First-principles data

When ErAlF6 in Fm-3m is calculated with r2SCAN+rVV10 (remark: 4f moments left out), the net magnetization is 0.00 μB/atom.
When δ-Al3Ni2 is calculated with DFT-r2SCAN, the B0 is 146 GPa.
We ran optB86b-vdW on Y3C in Immm and found that its V/N is 24.9 Å³ per atom.
When NbPd2Te3 in P21/m is calculated with vdW-DF-cx, the V/N is 23.7 Å³ per atom.
When HfY4N5 in R-3m is calculated with DFT-r2SCAN, the formation energy is -1.97 eV/atom.
When α-silicon nitride is calculated with DFT-r2SCAN, the volumetric mass density is 3.19 g cm⁻³, the E_compound − E_competing phases is -497 meV atom⁻¹ and the cohesive energy is 6.02 eV/atom. In the lab, it shows a density of 3.2 g/cm³ (α, 300 K) and a cohesive energy of 3993.2 kJ/mol (α).
When Ti3N2 in R-3c is calculated with r2SCAN+rVV10, the V/N is 11.1 Å³ per atom.
When Cu2GeSeS2 in Imm2 is calculated with DFT-HSE06, the calculated band gap Eg is 0.72 eV.
When Y2AuZn16 in R3m is calculated with DFT-r2SCAN, the volumetric mass density is 7.94 g cm⁻³, the E_compound − E_competing phases is -4 meV atom⁻¹, the cohesive energy is 2.15 eV/atom and the Fermi-level density of states is 0.26 per eV per atom.
When CoYBN in P4/nmm is calculated with DFT-r2SCAN, the V/N is 11.2 Å³ per atom.
We ran DFT-HSE06 on Ti3Ba3O8 in Cmcm and found that its maximum local magnetic moment is 0.66 μ_B, its magnetic polarization J is 0.00 T and its energy gain of the FM state over the most stable alternative spin configuration is -46 meV per magnetic atom.
We ran r2SCANh on PdMg7Bi16O48 in Fmmm and found that its V/N is 12.7 Å³ per atom.
We ran HSEsol on Ti7ThBa16Se32 in Cm and found that its net magnetization is 0.00 μB/atom.
When Cu2VO7P in Cc is calculated with r2SCAN+U+rVV10, the elastic shear modulus is 37 GPa and the Young's modulus E is 93 GPa.
When the calcium manganate (121) surface in Pnma is calculated with r2SCAN+U+rVV10, the ionization potential is 6.57 eV.
We ran DFT-r2SCAN on TaHfSi in I4/mmm and found that its formation energy is -0.70 eV/atom.
We ran DFT-r2SCAN on D022 InPd3 and found that its volumetric mass density is 11.27 g cm⁻³, its E_compound − E_competing phases is 6 meV atom⁻¹, its cohesive energy is 4.17 eV/atom and its Fermi-level density of states is 0.34 per eV per atom.
We ran DFT (LDA) on Pt3CoSi8 in Pm-3m and found that its elastic shear modulus is 39 GPa and its Young's modulus E is 110 GPa.
When Pb2GeTeSe2 in P3m1 is calculated with DFT-HSE06, the calculated band gap Eg is 0.88 eV.
When digallium tritelluride in Cc is calculated with DFT-r2SCAN, the B0 is 27 GPa.
When Sn2FeLa6 in Fm-3m is calculated with DFT-r2SCAN, the volumetric mass density is 6.73 g cm⁻³, the E_compound − E_competing phases is 30 meV atom⁻¹, the cohesive energy is 4.33 eV/atom and the Fermi-level density of states is 0.66 per eV per atom.
When Ca7Ni12MoO32 in P1 is calculated with r2SCAN+U, the elastic shear modulus is 56 GPa and the Young's modulus E is 148 GPa.
We ran r2SCANh on AlVW2O8 in P2/c and found that its calculated band gap Eg is 1.50 eV.
We ran DFT-r2SCAN on BaSrCo2O6 in P-6m2 and found that its V/N is 12.4 Å³ per atom.